Calculated properties

Task: estimate the PET-MAD-S 1.6 (machine-learned potential) result for Zr3Ru2Si4 in C2/m.
Answer: modulus of rigidity (Hill average) 74.64 GPa, Hill-averaged Young's modulus 193.2 GPa, ν (Hill average) 0.294, aggregate compressional wave velocity VP 6.209 km/s, polycrystalline shear wave velocity 3.355 km/s and Debye temperature from elastic constants 439.1 K

Q: What does HSE give for a neutral Ga vacancy (next to 1 As and 3 P) in Ga5NP2As2 in Imm2 (30-atom cell, from the pure elements) (remark: doubtful: it includes the strain energy of another functional's geometry)?
A: The ΔEf is 3.54 eV.

Q: What does GGA-PBEsol give for As4Ga5Sb(100) in I-4, No. 82 (film thickness 18.2 Å)?
A: The surface energy per unit area is 0.90 J m-2.

Task: estimate the HSE result for Ga3NiRu2Zr3(10-10) in P-62m, No. 189 (film thickness 12.3 Å) (remark: doubtful: it includes the strain energy of another functional's geometry).
Answer: surface energy per unit area 2.18 J m-2